Calculated properties

Calculations on hexagonal ordered Sn0.5Ge0.5 [P6_3mc, no. 186] with GFN1-xTB (tight binding) yield a relative energy vs. the I-4m2 polymorph of 150.6 meV/atom.
With HSE06 hybrid DFT, we obtain for Rb4PtPdF12 [R-3m] (-2.4% biaxial strain in the (0001) plane) a theoretical E_g^dir of 3.556 eV.
Calculations on RbLuSe2 [R-3m] (+6.75% shear strain between [11-20] and [1-100]) with PW91 yield a theoretical E_g^dir of 2.342 eV.
Calculations on trigonal AsGa2InSb2 [P3m1, no. 156] with r2SCAN+D3(BJ) yield a DOS near E_F (about ±0.2 eV) of 0.049 states/eV per atom.
With LAK, we obtain for tetragonal HfO8VW2 [P-4m2, no. 115] (same cell size and shape as HfTi2VO8) a DOS near E_F (about ±0.4 eV) of 0.363 states/eV per atom, a spin polarisation near the Fermi level of 22.25 % and a largest local spin magnetic moment μ_spin of 2.023 Bohr magnetons.
With DFT-LDA, we obtain for perovskite CaCl3Cs (-1.5% isotropic strain within the (110) plane) a cell volume per atom of 28.3 A^3/atom.
With PET-OMAD-S (machine-learned potential), we obtain for MgAg2Cd [Fm-3m] a formation enthalpy of -0.19 eV/atom.
Calculations on LuCoMnO4 [R3m] with WC yield a largest local spin magnetic moment μ_spin of 3.652 Bohr magnetons.